Simulation summary

- Sc4AlN5 (Immm): HSEsol calculated band gap 1.19 eV
- monoclinic SnHfSiO6 (P2, #3): RPBE (remark: doubtful) m_h* (harmonic average over directions) 4.029 m_0
- tetragonal Hf3Ge2 (P4/mbm, #127): DFT (PBE) N(E) within ~0.4 eV of E_F 0.637 states/eV per atom
- orthorhombic SnGeSSe (Pmc21, #26), 2D form, 1 layer: rev-vdW-DF2 ⟨d_NN⟩ 2.556 Å, thickness d from the bottommost to the topmost atom 2.781 Å, lattice parameter a 3.939 Å, b-axis lattice constant 4.474 Å
- trigonal Al2Cu (P-3m1, #164), Pd on the Cu site, 1 in 9: DFT-LDA (remark: doubtful: it includes the strain energy of another functional's geometry) substitution energy E_sub -1.39 eV
- TaW (Cmmm), (100) surface, 8.1 Å film: vdW-DF N(E) within ~0.2 eV of E_F 1.039 states/eV per atom
- W2Mo2Se6TeS, 2D form: r2SCAN+rVV10 (remark: doubtful) ionisation energy 5.43 eV
- (11-20)-oriented hexagonal MnBi surface (P63/mmc, #194), 4.1 Å film: DFT-LDA ⟨d_NN⟩ 2.663 Å, slab thickness between the outermost nuclei 2.778 Å, closest atom–atom distance 2.663 Å
- (11-20)-oriented rhombohedral CdGeP2 surface (R3m, #160), 4.0 Å film: DFT-LDA ionisation energy 5.70 eV
- cubic perovskite BaZrO3, neutral vacancy on the Zr sublattice, 40-atom cell, from the pure elements: DFT (PBE) ΔE_f 15.61 eV
- Mg7ZnO8 (C2/m), neutral O vacancy (site 1 of 4), 32-atom cell: DFT (PBE) average outward displacement of the defect's nearest neighbors 0.013 Å, maximum atomic displacement in the host lattice 0.018 Å
- t-ZrO2: HSE06@PBE calculated band gap 6.08 eV [lab value: band gap 5.8 eV (tetragonal)]
- HfZrGe2O8 (I-4), Sb substituting for Ge (site 2 of 2), 1 in 4: DFT (PBEsol) net spin magnetic moment per cell 0.961 μ_B, maximum local spin moment 0.243 μ_B
- cubic Ge3N4 (I-43d, #220), Al on the Ge site, 1 in 12: DFT (PBEsol) substitution energy E_sub -1.26 eV
- SiGe3N4O2 (P1): SevenNet-0+D3(BJ) (machine-learned potential) volume 13.3 A^3/atom
- TaMoS4, Fe substituting for Mo in a sheet, 16.7% Fe: DFT (PBEsol) (remark: doubtful) N(E) within ~0.4 eV of E_F 0.345 states/eV per atom
- orthorhombic Ba2SnO4 (Pbam, #55): MACE-MPA-0 (machine-learned potential) Hill shear modulus 35.65 GPa, E_Hill 92.95 GPa, highest Γ-point phonon frequency of the simulation cell 528.9 cm^-1, Voigt-Reuss-Hill Poisson ratio ν_VRH 0.304, longitudinal sound velocity v_l (polycrystalline) 4.541 km s⁻¹, polycrystalline transverse sound velocity 2.411 km s⁻¹
- monoclinic Si3GeC2O4 (C2, #5): r2SCAN+D3(BJ) volume 10.8 A^3/atom
- monoclinic Sc3B5N8 (Cm, #8): DFT (PBEsol) (remark: doubtful) average electron effective mass 1.14 m_0
- CsNa2BO3, film with its surfaces parallel to the (100) planes, about 9 Å thick, with Se for the outermost O: RPBE E_vac − E_CBM 1.53 eV
- rhombohedral Sn3SiGe3C (R3m, #160): DFT (PBE) theoretical density 5.330 g/cm3, ⟨d_NN⟩ 2.287 Å, lattice parameter a 8.196 Å, c 9.866 Å, mean separation ⟨d⟩ between germanium and its 4 closest neighbors 2.598 Å, mean separation ⟨d⟩ between carbon and its 4 closest neighbors 2.242 Å
- CdZn2S2Se (Imm2), (100) surface, 6.0 Å film: HSE06@PBE calculated band gap 2.84 eV
- (11-20)-oriented trigonal PbAs2O6 surface (P-31m, #162), 7.5 Å film: DFT (PBE) E_surf 0.58 J m⁻²
- PtPdSi2 (P21/m), (010) surface, 3.6 Å film: DFT (PBE) work function Φ 4.96 eV